compound	symmetry	theory	remark	magnetic moment [μ_B/atom]
CsY<sub>3</sub>O<sub>5</sub>	Pnma	DFT-HSE06	-	0.0
SnSiSe<sub>3</sub>	C2/m	r²SCAN+rVV10	-	0.0
Tm<sub>4</sub>B<sub>3</sub>C<sub>4</sub>	P-1	DFT-r2SCAN	4f moments left out	0.0
Al<sub>4</sub>Se<sub>3</sub>S<sub>2</sub>	C2/m	r²SCAN+rVV10	-	0.0
ordered CdSe<sub>0.5</sub>S<sub>0.5</sub>	Pna2<sub>1</sub>	r²SCAN+rVV10	-	0.0
Ti<sub>2</sub>VMo<sub>2</sub>	I4/mmm	DFT-r2SCAN	the magnetic order is undecided	0.0
Pr<sub>2</sub>ThS<sub>5</sub>	Pnma	DFT-r2SCAN	4f moments left out	0.0
DyFeO<sub>3</sub>	Pm-3m	r²SCAN+U	4f moments left out	0.0
VFe3Si2	C2/m	DFT-r2SCAN	-	0.0
Ruddlesden–Popper Sr<sub>4</sub>V<sub>3</sub>O<sub>10</sub>	-	r²SCAN+U	the magnetic order is undecided	0.0
Ba3SiO5	I4/mcm	r²SCAN0	-	0.0
Sr<sub>3</sub>CdIrO<sub>6</sub>	R-3c	DFT-r2SCAN	the magnetic order is undecided	0.1
Tl<sub>3</sub>Cu<sub>3</sub>Ta<sub>2</sub>S<sub>8</sub>	C2	r²SCAN+rVV10	-	0.0
HfZr4O	C2/c	DFT-r2SCAN	-	0.0
ZnAu2SnS4	I-42m	DFT-r2SCAN	-	0.0
Te<sub>2</sub>Se<sub>3</sub>Br	P-1	r²SCAN+rVV10	-	0.0
La5Te4Br	R-3m	r²SCAN+rVV10	-	0.0
K3TiS3	C2/m	r²SCAN+rVV10	-	0.0
Na<sub>2</sub>ZnSi<sub>2</sub>O<sub>6</sub>	C2/c	DFT-r2SCAN	-	0.0
Mg<sub>3</sub>WO<sub>6</sub>	P2<sub>1</sub>/c	DFT-r2SCAN	-	0.0
Ti<sub>6</sub>Sn<sub>2</sub>As	P-62m	DFT-r2SCAN	-	0.0
NdIrGeSi	Cmcm	DFT-r2SCAN	4f moments left out	0.0
U<sub>3</sub>O<sub>7</sub>F	Amm2	r²SCAN+U	-	0.0
Pr<sub>3</sub>Pd<sub>2</sub>Ge<sub>3</sub>	Cmcm	DFT-r2SCAN	4f moments left out	0.0